Simulation summary

Na3AcBi2Se6 (C2/m) was studied in DFT-HSE06, where its calculated E_gap equals 2.65 eV.
Au2O3 (Immm) (without spin polarization) was studied in DFT-r2SCAN, where its calculated E_gap equals 0.63 eV.
V3CoNi2Si3 (P21/c) was studied in DFT-r2SCAN, where its calculated E_gap equals 0.00 eV.
MgHfN2 (I41/amd) was studied in DFT-HSE06, where its calculated E_gap equals 1.78 eV.
Within DFT-HSE06, Ba5Ti2Re2O13 (Cmcm) is found to have a calculated E_gap of 0.80 eV.
Within DFT-r2SCAN, TbH3 (Pm-3n) (remark: 4f levels left out) is found to have a calculated E_gap of 0.12 eV.
Within r2SCAN+rVV10, Ag3PtSbTe4 (Pbca) is found to have a calculated E_gap of 0.00 eV.
Within DFT-HSE06, KBiIrO6 (P312) is found to have a calculated E_gap of 1.57 eV.
Within DFT-HSE06, Ca2RuTcO6 (P21/c) is found to have a calculated E_gap of 1.15 eV.
Within DFT-HSE06, Li3CaCuTe3 (I-4m2) is found to have a calculated E_gap of 2.47 eV.
Within DFT-r2SCAN, PbCu2O4 (P42/mmc) is found to have a calculated E_gap of 0.00 eV.
La2MnIrN4 (C2/c) was studied in DFT-r2SCAN, where its calculated E_gap equals 0.00 eV.
Within DFT-HSE06, Mn2ZnSn (Cmcm) is found to have a calculated E_gap of 0.00 eV.
Within DFT-r2SCAN, Ag24Au5 (I-43m) is found to have a calculated E_gap of 0.00 eV.
YAs (F-43m) was studied in DFT-HSE06, where its calculated E_gap equals 2.28 eV.
BaAu2Ge (I-42d) was studied in r2SCAN+rVV10, where its calculated E_gap equals 0.00 eV.